Within DFT (r2SCAN), ScNbGe in P4/nmm is found to have a distance between nearest niobium atoms of 2.76 Å, a NN Nb–Ge separation of 2.77 Å and a NN Sc–Ge separation of 2.85 Å. Within r²SCAN+rVV10, C14H14O3P2S in P-1 is found to have a NN C–H separation of 1.08 Å, a distance between nearest carbon atoms of 1.39 Å, a NN P–O separation of 1.48 Å and a NN C–S separation of 1.81 Å. monoclinic K3CeSc2S6 in C2/m, No. 12 was studied in DFT (r2SCAN), where its NN Sc–S separation equals 2.64 Å, its NN Ce–S separation equals 2.83 Å and its NN K–S separation equals 3.08 Å. tetragonal HfNi2Ir in P4/mmm, No. 123 was studied in DFT (r2SCAN), where its NN Hf–Ir separation equals 2.68 Å and its distance between nearest nickel atoms equals 2.68 Å.